Calculated properties

Crystal; Space group; System; Method; Remark; Result
Co2Rh; Fd-3m, cubic; -; DFT (LDA); doubtful: the average over energy may be far from the value at the Fermi level itself, and can even change the other way; degree of spin polarisation around E_F -49.86 %
AgCu3Zn4; P4/mmm; neutral Zn-on-Cu antisite (site 3 of 3), 32-atom cell; DFT-r2SCAN; -; "mean radial shift ⟨Δr⟩ of the defect's first neighbours (negative if inward) 0.019 Å; maximum host-atom displacement 0.037 Å"
(010) Mo3TaTi surface; Fmm2, orthorhombic; 9.1 Å film; DFT-r2SCAN; -; "average distance from each atom to its closest neighbor 2.699 Å; slab thickness between the outermost nuclei 6.942 Å; minimum interatomic distance 2.674 Å"
L21 FeCo2Si; -; Li substitutional on Si (Li_Si), 1 in 8; PET-OMat-S (machine-learned potential); -; energy of substitution 0.98 eV
NaKTeBr6; P312, trigonal; neutral Li interstitial (Li_i), 27-atom cell; SCAN; -; "total magnetic moment per cell 1 Bohr magnetons; highest spin magnetic moment among all atomic sites 0.114 Bohr magnetons"
Zr2MgN3; Pnma, orthorhombic; -; PET-MAD-S 1.6 (machine-learned potential); -; lowest q = 0 optical phonon frequency ν_opt (minus sign if imaginary) 112.3 cm^-1
(110) AlFeCr2 surface; F-43m, cubic; 4.0 Å film; DFT-PBEsol; doubtful; magnetic moment 0.52 μ_B/atom
Ga4ZnGeN6; Cm, monoclinic; -; DFT-HSE06; -; "calculated largest E_g near the Fermi energy 2.683 eV; calculated E_gap (HOMO-LUMO) 2.683 eV"